Formula; Symmetry; Case; Theory; Remark; Result
unsupported 8-cation-layer (011) slab cleaved from ferroelectric o-Hf₀.₅Zr₀.₅O₂ (Pca21); -; polar axis c, Hf and Zr in alternate planes, with 1 × (O replaced by NH) on each face per 37 Å² cell; HSE06 on r2SCAN+rVV10 geometries; not checked against measurements; energy of the uncleaved crystal above the bulk monoclinic phase (space group P21/c) 66.5 meV per cation
fluorinated α-Al₂O₃(0001) with 15.3 μ-F per nm², after adsorbing 5.8 HF/nm²; -; reaction HF(g) → HF(surface, split or whole), 1.37 nm² cell; rev-vdW-DF2//r2SCAN+rVV10; "not checked against measurements; a rebuilt layer, which a real surface needn't reach"; "average reaction energy from zero to this coverage -0.72 eV; coverage-averaged reaction energy, 4.4 nm⁻² → this coverage -0.75 eV"
α-quartz SiO2(10-10) with 7.6 vicinal silanols per nm²; -; "etch step (*O)Si(OH)3 + H2O(g) + H2O(g) → *OH + H2O(g) + Si(OH)4(g) (H2O breaking the last Si-O back bond, with a second H2O as the proton's relay; once the site has reacted with 2 H2O), 1.31 nm² cell"; rev-vdW-DF2//r2SCAN+rVV10; not checked against measurements; "co-adsorption energy of the two reactant molecules (negative if bound) -1.33 eV; reaction energy from separated reactants to separated products at the most favorable site found 0.71 eV"
Al(111) (clean surface); -; "F atom (bonded to Mo; F-Mo 1.85 Å) of intact adsorbed MoF6, coverage 0.91 per nm²"; PBEsol ΔSCF on r2SCAN+rVV10 geometries; "not checked against measurements; at best metastable, as a reacted form is lower"; F 1s BE shift (after adding the work function of the surface without adsorbates, reference: F attached to Mo in MoF₆ vapor) -4.89 eV
amorphous silicon oxycarbide with 9% C and no H (modelled as Si42C10O64); -; reaction Si-C + HCl → Si-Cl + H-C of one molecule with one Si-C bond, at one 1.88 Å bond picked for a low product, with the attacked Si bonded to 3 O and 1 C, and the leaving C to 4 Si at angles of 108°, 110° and 128° to the bond, with the molecule beside it, before it reacts; r2SCAN+rVV10; the glass is a bond-switching model; "net Bader charge of the silicon atom under attack 3.13 e; AIM charge on the departing carbon atom -2.72 e; AIM charge on the chlorine atom from the reactant molecule -0.35 e; Bader effective charge of the H atom that undergoes transfer 0.34 e"
wurtzite ZnO; P6₃mc, No. 186; In on the Zn site adjacent to Ag on the Zn site, charge 0, atom: In with 4 O at 2.03 to 2.07 Å, part of the defect; r2SCAN ΔSCF; such values missed their lab check, which had only other elements; "In 3d core-level binding energy shift relative to substitutional In on the Zn site in charge state +1 -0.52 eV; initial-state term of ΔEB(In 3d) (reference: In on the Zn site, defect charge +1) -0.51 eV; In 3d XPS shift due to final-state effects (referenced to indium substituting for zinc in the +1 charge state) -0.01 eV"
isolated slab with 3 metal-atom layers built from bulk P21/c ZrO₂ in the (1̄11) orientation; -; with 4 × (O replaced by 2 F) on each face per 44 Å² cell; r2SCAN+rVV10; not checked against measurements; longitudinal surface stress along the 6.76 Å edge of the surface cell (negative if compressive) -0.28 N/m
Ge(100)-(2×1), with one H on each dimer atom; -; "etch step (*Ge)GeBr3 + Br(g) → *Ge• + GeBr4(g) (Br• breaking the last Ge-Ge back bond; once the site has reacted with 2 HBr), 1.28 nm² cell"; rev-vdW-DF2//r2SCAN+rVV10; "r2SCAN+rVV10 missed its lab check on barriers; a barrierless path may exist; a structure isn't fully relaxed; its electronic state is in doubt; semilocal DFT tends to lower or remove radicals' barriers"; Ea,overall (largest rise from any state to a later one, incl. desorption) 0.45 eV
(0001)-oriented beta-Si₃N₄ with surface concentrations of 6.0 NH₂/nm2 and 6.0 NH/nm2; -; reaction N-H* + P(NMe2)3 → N-P(NMe2)2* + HNMe2 (first ligand exchange), 1.50 nm² cell; r2SCAN+rVV10; -; product bond length r(P–N) for the newly formed bond 1.68 Å
unmodified silver (111); -; ordered monolayer of the sulfonic acid C4H10O3S (R-SO3H → RSO3* + ½ H2, R = butyl), 4.63 molecules per nm², 1 per cell; optB88-vdW on rev-vdW-DF2 geometries; not checked against measurements; energy change per molecule on reaction of the gas with the uncoated surface (negative if energy is released) -1.34 eV
the gas-phase dissociative ionization e⁻ + La(NH2)(OiPr)2 → La(NH2)(OiPr) + OiPr⁺ (rearranged) + 2 e⁻; -; -; ωB97M-V//ωB97X-D3(BJ); not checked against measurements; thermochemical threshold at 0 K 10.38 eV
exit-channel complex of the gas-phase W(CH₃)₂F₄ + Al(CH₃)₃ → W(CH₃)₃F₃ + Al(CH₃)₂F ligand exchange; -; singlet; ωB97M-V//ωB97X-D3(BJ); not checked against measurements; ΔH(298 K) relative to separated reactants -175.4 kJ/mol
Mo₂C; Pbcn, No. 60; Au on the Mo site; optB86b-vdW on r2SCAN geometries; not checked against measurements; heat of solution of gold (references: bulk Au and bulk Mo) 2.89 eV
P21/c monoclinic phase of ZrO₂ with Mg dopants on 6.25% of cation sites and Ta co-dopants on 12.5%; -; stress-free, one quasi-random Zr26Ta4Mg2O64 cell; HSE06 on r2SCAN+rVV10 geometries; not checked against measurements; "highest occupied electronic level measured from that of the polar Pca2_1 structure, with energies lined up at the anions -0.15 eV; conduction-band offset relative to the polar Pca21 phase (anion-aligned) -0.15 eV"
Ni; Fm3̄m, No. 225; step running along the [011] direction on the (100) facet, unreconstructed, one layer high, from the vicinal (5 -1 1) surface with terraces 6.1 Å wide; RPBE on rescaled PBEsol geometries; the same calculation in r2SCAN+rVV10 missed its lab check; "step formation energy E_step per unit cell along the step 159 meV; step formation energy β per unit length 63.2 meV/Å"
body-centered cubic Nb; -; substitutional S dopant; RPBE; the same calculation in PBEsol missed its lab check; "lowest eigenvalue of the elastic dipole tensor (positive for lattice expansion) -5.4 eV; second-largest principal component of the elastic dipole tensor (positive if the defect expands the lattice) -5.4 eV; largest principal value of the elastic dipole tensor (positive for lattice expansion) -0.6 eV"
Si–O bond cleavage by H2O in the tin silicate cluster SiF₃-OSn(OH)₃ in aqueous solution; -; 3 further explicit waters, in pure water, associative path; PBE0-D3(BJ)/SMD//B3LYP-D4; "this method missed its lab check; the change with temperature is unreliable; the metal has fewer neighbors than in many solids, so may react far more easily than its film; the metal may hold too few waters; forms with a further bridge, which can be much lower, were left out"; "log10 of the Eyring rate constant per bond (s⁻¹) in pure water at 80 °C 6.8; log10 of the Eyring rate constant per bond (s⁻¹) in pure water at 160 °C 7.6"
an N vacancy near the interface of SiO2 on the polar faces of Al0.25Ga0.75N; -; 0.7 Å into the Al0.25Ga0.75N from interface 2, the N face, (000-1), of Al0.25Ga0.75N against SiO2, at a site bonded to 1 Al + 2 Ga + 1 Si; HISS; "one site in one model; shallow levels aren't counted; the defect moves or rebonds away from this site; includes a wider rearrangement of the stack"; "stable charge state q at EF = EV (Al₀.₂₅Ga₀.₇₅N) 3 e; favored charge state under n-type-limit conditions, EF = EC of Al₀.₂₅Ga₀.₇₅N -1 e"
Pd in hcp Ru at the symmetric tilt grain boundary with boundary plane (202̄1) and rotation axis [12̄10]; -; one solute atom per 0.72 nm²; RPBE; only its sign in r2SCAN was checked against measurements; Δ(2γ_int) per solute atom in the Rice-Wang model, solute at its most stable site on either fracture surface (negative = embrittling) -0.56 eV
wurtzite GaN; P63mc; Fe on Ga's site next to Sn on Ga's site, charge +1, spin 5/2, about Cs symmetry, nucleus: Ga with 4 N at 1.95 Å, 3.18 Å from the atom with the most spin; HSE06 hybrid DFT; -; "nuclear quadrupole coupling constant (NQCC) of gallium-69 2.02 MHz; η 0.02; ∫(ρ↑ − ρ↓) dV over the atom's Voronoi cell 0.009 electrons; net s-electron spin within the atom's projector augmented-wave sphere 0.001 electrons; l = 1 component of the spin population in the atom's PAW sphere 0.006 electrons; d-orbital spin population in the atom's PAW sphere 0.004 electrons"
cubic GaP; -; H in an interstitial position adjacent to S on the P site, charge 0, C3v symmetry, atom: the defect's H, with 1 Ga as neighbours; r2SCAN meta-GGA; -; "largest wavenumber from the one-atom partial Hessian (rest of the lattice frozen) 1687 cm⁻¹; single-atom vibrational frequency along the axis of intermediate stiffness with all other atoms frozen 813 cm⁻¹; lowest vibrational wavenumber from the single-atom partial Hessian (all other atoms frozen) 811 cm⁻¹"
F on O's site in amorphous In-Ga-Zn oxide (In:Ga:Zn = 2:1:2); -; at an O site originally bonded to Ga at 1.78 Å, Ga at 1.91 Å, In at 2.15 Å, Fermi level at the conduction band minimum, against ½F2 and ½O2; HSE06 hybrid DFT; "a learned potential made the glass; not checked against measurements; one site in one model"; charged-state formation energy (q = +1) -1.31 eV
gaseous CH4; -; name: methane; binary-encounter-Bethe (BEB) theory on G0W0 levels//ωB97X-D3(BJ); not checked against measurements; "Maxwellian EII rate coefficient at kT_e = 2 eV 2.3e-17 m³/s; Maxwellian EII rate coefficient at kT_e = 3 eV 3.3e-16 m³/s; Maxwellian EII rate coefficient at kT_e = 5 eV 3.2e-15 m³/s; Maxwellian EII rate coefficient at kT_e = 10 eV 2.1e-14 m³/s"
unsupported 6-cation-layer (111) slab cleaved from ferroelectric o-HfO₂ (Pca21); -; polar axis c, with 1 × (OH⁻ added on the positive face and H⁺ added on the negative face), doped with 2 N for O and 1 O vacancy per 45 Å² cell, dopants in the outermost cation layer at the polarization's negative face; PBEsol on r2SCAN+rVV10 geometries; "not checked against measurements; includes a lasting rearrangement of the host; sensitive to the arrangement of H"; change in the vacuum level difference across the slab relative to the undoped slab (positively polarised face minus negatively polarised face) -0.31 eV
WF₆* → WF₅* + F* on the Si-terminated tetragonal WSi₂(112) surface with 4.8 CH₃/nm² preadsorbed; -; 1.24 nm² cell; RPBE//rev-vdW-DF2; "the layer rearranges into a higher form than its reference, and a lower one may exist; DFT didn't follow the whole path; it binds differently on the clean surface; the clean surface's value is doubtful"; coverage-induced shift of the transition-state energy from its clean-surface value, both relative to the gas phase 2.64 eV
cyclo-C(CH₂)CHCHCHCH–Rh adsorbed on Rh(211) with 5.6 O per nm² preadsorbed; -; 1.07 nm² cell; rev-vdW-DF2; the search may have missed a lower arrangement of the layer; "nearest-neighbor distance from adsorbate Rh to surface Rh 2.62 Å; shortest C-Rh distance (adsorbate C, surface Rh) 2.16 Å; largest Rh-C bond length inside the adsorbate 2.24 Å; d_max(C-C) within the adsorbate 1.46 Å"
zb-AlN:B,Gd with B on 12.5% and Gd on 12.5% of cation sites; -; stress-free, one quasi-random Al36B6Gd6N48 cell; DFT (PBEsol); not checked against measurements; total energy relative to the wurtzite structure 39.4 meV per formula unit
a-In-Ga-O (cation ratio In:Ga = 1:5); -; "O atom (bonded to 1 In and 2 Ga; 3.80 Å from the defect) at an O vacancy (charge +2; the missing O was bonded to 1 In and 2 Ga; nearest metals Ga at 2.2 Å, In at 2.3 Å, Ga at 2.7 Å, Ga at 2.9 Å and Ga at 3.3 Å)"; r2SCAN meta-GGA; "not checked against measurements; a learned potential made the glass; without the cell's charged background, about 0.2 eV higher per unit of positive charge; with the core hole its sign may differ"; "initial-state oxygen 1s core-electron binding energy minus its mean value in the film without defects -0.26 eV; O 1s BE shift (initial state only, same atom, defective minus pristine) 0.19 eV"
amorphous In-Ga-Zn oxide (In:Ga:Zn = 1:2:1); -; "O atom (of a hydroxyl; neighbours Ga at 1.93 Å (which has 5 O), Ga at 1.94 Å (4 O); H at 0.970 Å; 0.97 Å from the defect) at interstitial H (charge +1; as a hydroxyl; nearest metals Ga at 2.5 Å, Ga at 2.5 Å, Zn at 2.9 Å, In at 3.0 Å and In at 3.9 Å)"; HSE06 on r2SCAN geometries; "such values missed their lab check; a learned potential made the glass"; "¹⁷O quadrupolar coupling constant C_Q 7.80 MHz; quadrupole asymmetry parameter η 0.76"
added Pt atom in a-HfO₂; -; charge -1, mean over cells' lowest sites; r2SCAN meta-GGA; "this method missed its lab check; a learned potential made the glass"; dNN of Pt 2.17 Å
β2 phase of the otherwise clean InAs(001)-(2×4) surface; -; "reaction AsH2C(CH3)3(g) + Cl* → AsHC(CH3)3* + HCl(g) (exchange with a surface group; the molecule's H atom bonds to the surface group's Cl atom, and the rest of the molecule stays on the surface) at a surface In atom at the trench's edge, a neighbouring As bears H, 2.96 nm² cell"; HSE06-D3(BJ)//r2SCAN+rVV10; not checked against measurements; "adsorption energy prior to reaction, negative for binding -1.31 eV; net reaction energy including product desorption, from separated reactants to separated products 0.67 eV; reaction energy from separated reactants to adsorbed products, before desorption 0.05 eV; energy required to desorb the gaseous product 0.62 eV"
Al(C₂H₅)₂* + Ti(CH₃)Cl₃* → Al(C₂H₅)₂Cl* + Ti(CH₃)Cl₂* on Al₃Ti(110) (Al termination); -; -; rev-vdW-DF2; further bonds break past the saddle; "Ti-Cl bond length in the transition state (breaking bond) 3.45 Å; forming Al-Cl bond distance at the TS 2.57 Å; imaginary frequency of the transition state (magnitude, rigid slab) 76 cm⁻¹; total net Bader charge of the adsorbed species in the TS geometry -1.76 e; zero-point energy correction to the forward activation energy -0.02 eV"